Computed values

According to hybrid DFT (HSE06), Al substituting for W (site 2 of 2) in monoclinic WO3 (space group P21/c) (1 in 8) (remark: doubtful: the cell isn't fully relaxed) has a theoretical max. energy gap near EF of 2.563 eV, a theoretical energy gap between occupied and unoccupied states of 2.563 eV, a net magnetic moment of the simulation cell (spin only) of 3 μB and a largest local spin magnetic moment μ_spin of 0.855 μB. When undoped WO3 (P21/c) is measured, the band gap is 2.75 eV.

According to hybrid DFT (HSE06), an As dopant on a Ge site in InGeO₃ (space group P-31m, #162) (1 of 6 replaced) has a theoretical max. energy gap near EF of 2.045 eV and a theoretical energy gap between occupied and unoccupied states of 0.000 eV.